compound & system & functional & remark & vertical level above valence band of ZnO (charge +1 to 0) [eV] & relaxation energy after the vertical transition (charge +1 to 0) [eV] & vertical level above valence band of ZnO (charge 0 to +1) [eV] & relaxation energy after the vertical transition (charge 0 to +1) [eV] & mass-weighted displacement ΔQ between the charge states (+1/0) [amu^½ Å] \\
\hline
oxygen vacancy near the interface between amorphous Al$_2$O$_3$ and ZnO(11$\bar{2}$0) & 0.6 Å into the ZnO from interface 2, at a site bonded to 1 Al + 3 Zn & HSE06 & one site in one model; a metastable level; this method missed its lab check; includes rebonding & 3.07 & 0.78 & 1.11 & 1.19 & 5.4 \\